DFT results

ruthenium metal (Ru) [P6_3/mmc], random substitution of ruthenium by germanium, concentration of 3.1 per 100 host sites by GGA-PBEsol => density 12.5 g/cm³, volume change from the perfect crystal with as many sites (uncertain by 0.5 points or more) 0.2 %